hydroxylated α-phase Al$_{2}$O$_{3}$(0001) at 15.3 bridging OH per nm², reaction O-Al(NMe2)2* + H2O → O-Al(NMe2)(OH)* + HNMe2 (co-reactant's ligand exchange; following O-H* + Al(NMe2)3 → O-Al(NMe2)2* + HNMe2; the grafted Al is bonded to one O and one OH of the surface), in-plane supercell area of 1.37 nm²
functional: transition-state theory on RPBE//r2SCAN+rVV10
remark: r2SCAN+rVV10 missed its lab check on barriers
log10 of the rate constant of crossing the barrier in s⁻¹ (from an intermediate, 100 °C): 5.1
log10 of the rate constant of crossing the barrier in s⁻¹ (from an intermediate, 200 °C): 6.5
log10 of the rate constant of crossing the barrier in s⁻¹ (from an intermediate, 300 °C): 7.5
log10 of the rate constant of crossing the barrier in s⁻¹ (from an intermediate, 400 °C): 8.2

baddeleyite-type HfO$_{2}$, Hf-site Lu paired with Hf-site Lu, total magnetic moment 1 μB for q = -1 and 0 μB for q = -2, metastable configuration at q = -2
functional: r2SCAN + one-dimensional multiphonon theory with HSE06 coupling
remark: one charge is never the lowest (negative U); the pair isn't bound at some charges; the host also self-traps holes; from an extrapolated curve; near or past the s-wave limit, so it only shows fast capture; such values missed their lab check badly, and real capture can be far faster
direct multiphonon capture cross-section at 300 K (hole capture at charge -2): 1.5e-12 cm²

stibnite Sb$_{2}$S$_{3}$ (Pnma), S-site Ge, at the 4c position, 3 × Sb at ⟨d⟩ = 2.75 Å
functional: DD-RSH-CAM
remark: a further charge may be stable
highest stable charge: 4 e
lowest stable charge: -2 e

wurtzite AlN, Al-site Ca paired with Al-site Ge, charge +1, spin 1/2, about C1 symmetry, nucleus: Ca with 5 N at 2.17 to 2.90 Å, part of the defect, 2.21 Å from the atom with the most spin
functional: HSE06
remark: the isotropic part lacks core polarization
isotropic ⁴³Ca hyperfine coupling a: -19.5 MHz
axial ⁴³Ca hyperfine coupling b (A∥ = a + 2b): -8.29 MHz

Ir(Me-amd)(CO)$_{2}$(ads) → Ir(CH$_{3}$NC(CH$_{3}$)NCH$_{2}$)(CO)$_{2}$(ads) + H(ads) on the Ir(111) surface precovered with 5.0 C$_{2}$H$_{5}$ per nm², 1.61 nm² cell, Me-amd: N,N'-dimethylacetamidinate
functional: r2SCAN+rVV10//rev-vdW-DF2
remark: the same calculation in rev-vdW-DF2 missed its lab check on clean surfaces' barriers
activation barrier from the adsorbed reactant: 1.04 eV
energy of the transition state relative to the gas-phase reactant: -0.93 eV
energy of the transition state less that on the clean surface, both relative to the gas: 2.63 eV

β-Ga$_{2}$O$_{3}$ (C2/m), Ga-site Li paired with Ga-site Zr, charge -1, on the Ga site with 6 O at 1.94 to 2.07 Å, atom: O with 1 Ga at 1.81 Å, 1 Zr at 1.94 Å and 1 Li at 2.14 Å, 1.9 Å from the defect
functional: HSE06 ΔSCF on r2SCAN geometries
remark: such values missed their lab check
core-level O 1s binding-energy shift (relative to the same site in the perfect crystal): -0.74 eV
core-level O 1s binding-energy shift (relative to the mean over O's sites in the perfect crystal): -0.97 eV

reaction Si3H8* → SiH3SiH2* + SiH3* on Si-terminated MnP-type RhSi(011) (axes b < a < c) precovered with 4.4 PF3 per nm², in-plane cell area 1.58 nm²
functional: harmonic transition-state theory on RPBE//rev-vdW-DF2
remark: an adsorbed state may be short-lived; only an estimate, as no saddle converged
log10 of the backward rate constant in s⁻¹ (300 °C, per site at unit coverages): 10.0

gas-phase dissociative ionization e⁻ + VCl3(NHtBu) → VCl2(NHtBu) + Cl⁺ + 2 e⁻
functional: r2SCAN-D4//ωB97X-D3(BJ)
remark: not checked against measurements
thermochemical threshold energy at 0 K: 16.78 eV

(01$\bar{1}$2) GaF$_{3}$ at the fivefold site, reaction Ga* + 3 F* + 2 NMe3(g) → Ga vacancy + GaF3(NMe3)2(g) at a top Ga atom (originally bonded to 5 F), surface area of 2.01 nm² per cell
functional: rev-vdW-DF2//r2SCAN+rVV10
remark: not checked against measurements
overall reaction energy per atom removed: 0.97 eV

OH-terminated α-cristobalite SiO$_{2}$(101) with 4.9 single Si-OH groups per nm², band of the Si-O stretch of OH bonded to Hf and Si (one mode per cell) at the reacting site after the step O-HfCl3* + tBuOH → O-HfCl2(OtBu)* + HCl (earlier: HfCl4 binds at O-H and loses Cl as HCl), in-plane cell area of 1.6 nm²
functional: rev-vdW-DF2
remark: such values missed their lab check in r2SCAN+rVV10; the product may have lower forms
harmonic wavenumber: 808 cm-1

zinc-blende GaAs (F-43m), Pd migration by the interstitial mechanism, path: the lowest for long-range travel, charge 0
functional: HSE06
remark: a rival form or path lies close; an unconfirmed saddle; the same calculation in r2SCAN missed its lab check
migration volume (positive if pressure raises the barrier): -4.8 Å³
slope of the migration barrier with tensile biaxial strain in the (001) plane (minimum over orientations): 24 meV/%
slope of the migration barrier with tensile biaxial strain in the (001) plane (maximum over orientations): 26 meV/%
slope of the migration barrier with tensile strain under uniaxial stress along [110] (minimum over orientations): 3 meV/%
slope of the migration barrier with tensile strain under uniaxial stress along [110] (maximum over orientations): 22 meV/%

amorphous oxide with a metal composition of In:Ga:Zn = 1:4:1, Ga atom (bonded to 4 O; 2.54 Å from the defect) at an O vacancy holding two H (charge +2; as one H on metal and a hydroxyl; the missing O was bonded to 3 Ga; nearest metals Ga at 1.5 Å, Zn at 2.9 Å, Ga at 3.0 Å, Ga at 3.0 Å and Ga at 3.0 Å)
functional: r2SCAN
remark: not checked against measurements; a learned potential made the glass; includes a lasting rearrangement of the glass; without the cell's charged background, about 0.2 eV higher per unit of positive charge; with the core hole its sign may differ
initial-state Ga 1s binding-energy shift (relative to its element's mean in the defect-free film): 0.38 eV
initial-state Ga 1s binding-energy shift (relative to the same atom without the defect): 0.39 eV

SiO$_{2}$/strained-Si$_{0.75}$Ge$_{0.25}$(001) (in-plane lattice constant of Si), Si atom (bonded to 3 Si at 2.34 to 2.35 Å and 1 Ge at 2.41 Å; 2.4 Å from the defect's centre; 7.5 Å into the Si0.75Ge0.25 from the interface) at interstitial H (charge -1; 8.7 Å into the Si0.75Ge0.25 from the interface) in a stack
functional: r2SCAN ΔSCF on HSE06 geometries
remark: atoms' shifts narrowly missed their lab check; one small model of the interface; the alloy is an ordered stand-in; the frozen core made Si's shifts 12% too large in test molecules
core-level Si 2p binding-energy shift (relative to the mean line inside the Si0.75Ge0.25 without the defect): -0.40 eV

diamond cubic Si (Fd-3m), S on Si's site, charge +1, spin 1/2, about Td symmetry, nucleus: Si with 3 Si at 2.34 Å and 1 S at 2.44 Å, with the most spin, mean of 4 alike
functional: HSE06
remark: the isotropic part lacks core polarization
isotropic ²⁹Si hyperfine coupling a: -25.4 MHz
axial ²⁹Si hyperfine coupling b (A∥ = a + 2b): -11.9 MHz

Si–N bond cleavage by HF together with H$_{3}$O⁺ in the silicon nitride cluster model Si(OH)$_{3}$-NHSi(NH$_{2}$)$_{3}$ in aqueous solution, 3 additional explicit water molecules, 1 M preassociated etchant, associative pathway
functional: ωB97M-V/SMD//B3LYP-D4
remark: this method missed its lab check
Gibbs energy of the reactant complex relative to the separated reactants (25 °C): -44.0 kJ/mol
Gibbs energy of the first transition state relative to the separated reactants (Si-F forms, 25 °C): -26.3 kJ/mol
Gibbs energy of the first intermediate relative to the separated reactants (adduct, 25 °C): -36.1 kJ/mol
Gibbs energy of the second transition state relative to the separated reactants (H transfer, 25 °C): -9.1 kJ/mol
Gibbs energy of the second intermediate relative to the separated reactants (adduct, 25 °C): -66.7 kJ/mol
Gibbs energy of the third transition state relative to the separated reactants (Si-N breaks, 25 °C): -56.8 kJ/mol

Al$_{2}$Au (Fm$\bar{3}$m), $\mathrm{B_{i}}$ diffusion, stable configuration: substitutional B on the Au sublattice plus the ejected Au atom
functional: PBEsol + harmonic transition-state theory on rescaled r2SCAN geometries and vibrations
remark: not checked against measurements; the lowest interstitial has a host atom off its site, which may take a high barrier to reach; the barrier differs much at the rougher settings that chose the path; most of the impurity would be trapped at vacancies, so a measured diffusivity would be lower
log10 of the diffusivity in m²/s (100 °C): -14.5
log10 of the diffusivity in m²/s (400 °C): -10.9
log10 of the diffusivity in m²/s (800 °C): -9.3
activation energy of diffusion (Arrhenius slope at 400 °C): 0.60 eV
log10 of the diffusion prefactor D0 in m²/s (400 °C): -6.5

Mg_2 cluster on the clean GaN(10$\bar{1}$0) surface, best structure from the search, no reaction with the substrate
functional: r2SCAN+rVV10
remark: this method missed its lab check
energy per atom relative to the bulk metal: -0.04 eV
binding energy per atom against free atoms (positive if bound): 1.86 eV

strained Si(001)-2x1:H (−1.5% in-plane, negative for compression), neutral Pb atom on Si's site, A = 2.29 nm² per surface cell
functional: r2SCAN+rVV10
mean length of the Pb atom's bonds to the host (in the sixth atomic layer): 2.56 Å
mean length of the Pb atom's bonds to the host (in the ninth atomic layer): 2.56 Å

single In adatom at an A step (with a square microfacet) of Ru(0001)
functional: transition-state theory on RPBE with PBEsol's prefactor
remark: the same calculation in r2SCAN+rVV10 missed its lab check on barriers
rate per path of hopping along the step's foot (25 °C): 7.5e+06 s⁻¹
rate per path of hopping along the step's foot (100 °C): 9.7e+07 s⁻¹
rate per path of hopping along the step's foot (250 °C): 1.8e+09 s⁻¹
rate per path of hopping along the step's foot (400 °C): 9e+09 s⁻¹

AsH$_{3}$ on clean Al(111), molecularly adsorbed at 0.91 per nm²
functional: RPBE
remark: the same calculation in r2SCAN+rVV10 missed its lab check; the program warned about an electronic state
adsorption energy (negative if bound): -0.03 eV

TaC (Fm$\bar{3}$m), under [111] uniaxial tensile stress
functional: r2SCAN
remark: past the first instability in r2SCAN
true tensile stress (at 27.5% tensile strain): 87.9 GPa
true tensile stress (at 30% tensile strain): 89.1 GPa
true tensile stress (at 32.5% tensile strain): 88.9 GPa
true tensile stress (at 35% tensile strain): 88.1 GPa
true tensile stress (at 37.5% tensile strain): 87.4 GPa
true tensile stress (at 40% tensile strain): 85.2 GPa

product complex for the gas-phase abstraction reaction NiCl$_{2}$ + GeH$_{3}$ → NiCl + GeH$_{3}$Cl, calculated as a doublet
functional: PBE0-D3(BJ)//ωB97X-D3(BJ)
remark: not checked against measurements
enthalpy at 298 K relative to the separated reactants: -156.9 kJ/mol

Re at the Σ5 (310)[001] symmetric tilt grain boundary in bcc W, one solute atom per 0.79 nm²
functional: r2SCAN
remark: not checked against measurements
free-surface segregation energy from a substitutional site in bulk W (negative if bound) (solute at its most stable site on either fracture surface): -0.30 eV

thermal ALD of NiSi on Ni/Si-terminated NiSi(010) (axes b < a < c) from Ni(iPr-amd)2, then Si2H6, doses: 10 Pa for 2 s then 100 Pa for 10 s, with 5 s purges, iPr-amd: N,N'-diisopropylacetamidinate
functional: a mean-field microkinetic model on rev-vdW-DF2 (worse than guessing on published processes)
remark: this model missed its lab check; growth from the precursor alone may be false; the precursor already loosens a ligand as it lands; the model has no sink for the precursor's carbon, so any that stays limits growth; saturation is unsure, as dense layers rebuild the surface; no growth of NiSi, with solid Si3N4 favoured; that may be false, as this functional puts deposition too far uphill; not yet steady
net Ni growth per cycle (400 °C): 0.00 atoms/nm²
net Si growth per cycle (400 °C): 0.00 atoms/nm²